DFT results

* Ba3InPu2O9 [P-3m1]: HSE06 calculated least direct gap 1.47 eV
* Fr₂RbRuF₆ [Fm3̄m]: HSE06 sizes of the largest moments within atomic spheres (Ru) 0.66 μB
* PdTiTe₄ [P2/m]: r2SCAN+rVV10 bulk modulus 37 GPa
* YCu₂ScO₄ [P3̄m1]: r²SCAN shear modulus 39.8 GPa, Young's modulus 109 GPa, Poisson ratio 0.37, density 4.80 g/cm³, hydrostatic bulk modulus 131 GPa, universal anisotropy index 3.2
* ScPd₄Cu [C2/m]: r²SCAN resistivity times mean free path along worst axis 24.6 ×10⁻¹⁶ Ω m²
* Fr₂Ag₂HfSe₄ [C222]: r2SCAN+rVV10 electron mass (along b) 0.27 m_e, electron mass (along a) 0.30 m_e, electron mass (along c) 0.37 m_e
* CoGeIrO₆ [P3̄1c], 193Ir nuclear gamma resonance (NGR) spectrum: r²SCAN isomer shift against Ir metal (Ir) 0.57 mm/s
* PdPu2N2 [I4/mmm]: r²SCAN net magnetic moment 0.00 μB per atom